First-principles data

| Crystal | Case | Method | Remark | ¹⁷O quadrupole coupling constant (C_Q) [MHz] |
|---|---|---|---|---|
| amorphous InGaZnO<sub>4</sub> quenched at 270 K/ps | O atom (bonded to 2 Ga and 1 Zn; 3.41 Å from the defect) at an O vacancy holding one H (charge -1; as H on metal; the missing O was bonded to 1 In and 3 Zn; nearest metals In at 1.6 Å, In at 1.8 Å, Zn at 2.0 Å, Zn at 3.6 Å and In at 3.9 Å) | LAK on r2SCAN geometries | such values missed their lab check; a learned potential made the glass; metals trap two of the electrons, and in HSE06 such forms are almost never as stable as charge +1; includes a lasting rearrangement of the glass | 5.32 |